DFT results

Task: estimate the r²SCAN+rVV10 result for CH3F adsorbed on amorphous HfO2 with 6.7 OH per nm² (coverage 0.84 per nm², intact) (remark: one small patch, and a learned potential made the glass).
Answer: adsorbate charge state from Bader charge analysis (net charge, electron gain negative) -0.01 e and E_vac(after adsorption) − E_vac(before adsorption) -0.19 eV

Q: What does r2SCAN give for the 24 Zn atoms in a-InGaZnO₄ (cooling rate 3 K/ps) (melt-quench model no. 3, without defects) (remark: such values missed their lab check; a learned potential made the glass)?
A: The overall mean magnitude of the ⁶⁷Zn NMR quadrupolar coupling C_Q is 24.0 MHz, the ⁶⁷Zn QCC C_Q (mean magnitude over the 18 atoms with oxygen coordination number 4) is 25.0 MHz and the ⁶⁷Zn QCC C_Q (mean magnitude over the 6 atoms with oxygen coordination number 5) is 21.3 MHz.

Q: What does transition-state theory on optB88-vdW//r²SCAN+rVV10 give for MoCl5 adsorbed on a full inhibitor layer of acetic acid (bound by AcOH → C2H3O* + O* + ½ H2; 3.9 per nm²) on bare (110) face of molybdenum (1.54 nm² of surface per supercell) (remark: not checked against measurements; with estimated vibrations)?
A: The Arrhenius E_des for intact molecular desorption at 400 °C is 1.87 eV, the log10(k_des/s⁻¹) for molecular desorption at 250 °C is 0.0, the log10(k_des/s⁻¹) for molecular desorption at 400 °C is 4.1 and the log10(k_des/s⁻¹) for molecular desorption at 550 °C is 6.6.

Q: What does PBEsol on r²SCAN geometries give for the recoil ejection of O from the surface of α-cristobalite SiO2(101) with 4.9 Si-H per nm² (oxygen at a depth of 1.34 Å from the slab's highest atom, attached through 2 O–Si bonds, recoiling perpendicularly outward, 0 K, 1.63 nm² cell) (remark: not checked against measurements)?
A: The unrelaxed binding energy of O (cost of removal as a neutral atom, all atoms fixed) is 9.70 eV.

Q: What does rev-vdW-DF2 give for Si-precovered Ru(0001) (11.8 Si per nm²) with adsorbed RuO₄ (slab area 1.02 × 10⁻¹⁴ cm² per cell) (remark: it may split as it lands; the layer has a lower arrangement that the search missed)?
A: The sum of net atomic Bader charges over the adsorbate is -5.01 e, the adsorption-induced work function change is 0.41 eV and the highest unscaled harmonic adsorbate frequency ω_max is 764 cm^-1.

Task: estimate the r²SCAN+rVV10//rev-vdW-DF2 result for an adlayer of C6H6 on Mo/N-terminated β-Mo2N(001) (1.08 nm² cell) (remark: not checked against measurements; at best metastable in rev-vdW-DF2).
Answer: mean adsorption energy per adsorbate at 2.8 per nm² (negative values mean binding) -1.97 eV

Q: What does harmonic transition-state theory on r²SCAN+rVV10//rev-vdW-DF2 give for the elementary step cyclo[CCHCH(O)CHCHCH]* → cyclo[CCH(O)CHCCHCH]* + H* on the W(110) surface (remark: the same calculation in rev-vdW-DF2 missed its lab check on barriers)?
A: The log10 of the forward rate constant in s⁻¹ at 200 °C is 2.5, the log10 of the forward rate constant in s⁻¹ at 300 °C is 4.4, the log10 of the forward rate constant in s⁻¹ at 400 °C is 5.7 and the log10 of the reverse rate coefficient in s⁻¹ per surface site at 300 °C, for unit coverages of the reacting species is 4.0.

Task: estimate the HSE06 result for the Sn_Si–Cᵢ center in diamond cubic Si in Fd3̄m, #227 (charge -1, spin 1/2, about Cs symmetry, nucleus: Si with 3 Si at 2.34 to 2.37 Å and 1 Sn at 2.63 Å, 5.78 Å from the atom with the most spin) (remark: probably depends on the cell's size; the isotropic part lacks core polarization).
Answer: ²⁹Si principal hyperfine coupling constant (smallest in magnitude) -85.5 MHz, ²⁹Si principal hyperfine coupling constant (intermediate in magnitude) -85.9 MHz and silicon-29 hyperfine interaction along the principal axis of strongest coupling -104 MHz

Task: estimate the r²SCAN+rVV10 result for polar orthorhombic (Pca21) HfO2 with Lu on 12.5% of the cation sites and Nb on 12.5% of the cation sites (stress-free, one quasi-random Hf24Lu4Nb4O64 cell).
Answer: mean Bader charge on Lu atoms 2.22 e, mean Bader charge on Hf atoms 2.73 e, mean Bader charge on Nb atoms 2.88 e and mean Bader charge on O atoms -1.34 e

Q: What does r²SCAN on r²SCAN+rVV10 geometries give for a Si atom (in I3Si; bonded to 3 I, and to O of the surface) of reacted SiI4 (split into I3Si (on O) and I (with no bond to the surface)) on amorphous Al₂O₃ bearing 7.2 OH groups per square nanometer (0.90 nm⁻² coverage) (remark: one small patch, and a learned potential made the glass; the surface is metastable, as it has a lower form; other products may be lower)?
A: The ground-state Bader charge of Si is 2.26 e, the QTAIM charge of Si in the presence of the core hole, including the hole's charge is 1.03 e and the change in adsorbate Bader electron population from the ground state to the core-hole state (overestimates electron transfer) is 0.25.